Task: estimate the HISS+SOC result for a Na<sub>3</sub>Ba<sub>3</sub>As<sub>2</sub>Bi(10-10) slab (P-62m) (14.2 Å slab).
Answer: electron affinity 1.53 eV

Task: estimate the rVV10 result for a neutral Te antisite on the Sn site (TeSn) in MoSnTe<sub>4</sub> (P-6m2) (24-atom simulation cell).
Answer: density of states within about 0.4 eV of the Fermi level 0.418 states/eV per atom

Task: estimate the r2SCAN-L result for Y substituting for Zr in Hf3ZrS7Te (P3m1) (1 in 4).
Answer: density of states within about 0.4 eV of the Fermi level 0.114 states/eV per atom

Q: What does PET-OMAD-S (machine-learned potential) give for a neutral Zr antisite on the Te site (ZrTe) (site 4 of 7) in Zr<sub>3</sub>HfSTe<sub>7</sub> (P3m1) (relative to the pure elements, supercell of 48 atoms) (remark: doubtful: it includes the strain energy of another functional's geometry)?
A: The formation energy is 3.01 eV.

Q: What does r2SCANh give for NpCs<sub>2</sub>Br<sub>6</sub> (Fm-3m) (remark: doubtful)?
A: The calculated widest gap near the Fermi level is 2.002 eV and the calculated gap between filled and empty levels is 2.002 eV.

Task: estimate the HSE06 result for the (100) surface of AuAsO4 (I-4) (12.1 Å film).
Answer: calculated smallest direct gap 3.416 eV

Task: estimate the PET-OMat-S (machine-learned potential) result for a CuPt(001) slab (I4<sub>1</sub>/amd) (3.8 Å slab).
Answer: surface energy 1.78 J/m²

Task: estimate the r2SCAN result for a Hg dopant on a Ga site (HgGa) in GaCoFe<sub>2</sub>C (P2/m) (1 in every 6 substituted).
Answer: lattice constant a 3.806 Å, lattice constant b 3.805 Å, lattice constant c 3.800 Å, mean distance from the doped site to its 12 nearest neighbours 2.770 Å and change in volume per atom 1.522 %

Q: What does SOGGA give for Pd substituting for Ag (4-fold site) in Sr2Ag3InBi4 (C222) (1 in 9) (remark: doubtful: it includes the strain energy of another functional's geometry)?
A: The substitution energy is -0.41 eV.

Q: What does HISS give for a neutral vacancy on the Ga sublattice (VGa) (2-fold site) in Ga<sub>9</sub>Co<sub>2</sub>Ba (P6/mmm) (24-atom simulation cell)?
A: The density of states within about 0.4 eV of the Fermi level is 0.296 states/eV per atom.

Task: estimate the PET-OMAD-S (machine-learned potential) result for Mg2Hg2Se3S (Pm).
Answer: bulk modulus 49 GPa

Q: What does optB88-vdW give for a Re substitutional (ReNi) in face-centered cubic nickel (1 in every 27 substituted) (remark: doubtful: it includes the strain energy of another functional's geometry)?
A: The substitution energy is 0.09 eV.

Q: What does PBEsol give for Ni<sub>6</sub>CoFe (Fm-3m)?
A: The volume is 10.5 Å³ per atom.

Task: estimate the PET-MAD-S 1.6 (machine-learned potential) result for CuI<sub>2</sub>Br (P2<sub>1</sub>/m).
Answer: lowest optical phonon at the zone centre (negative if imaginary) 26.57 cm⁻¹

Task: estimate the MACE-MPA-0 (machine-learned potential) result for In<sub>3</sub>P<sub>2</sub>As (Pmn2<sub>1</sub>).
Answer: bulk modulus 63 GPa

Q: What does HSE06 give for Mg2InBi (Pmmn) (remark: doubtful)?
A: The density of states within about 0.4 eV of the Fermi level is 0.401 states/eV per atom.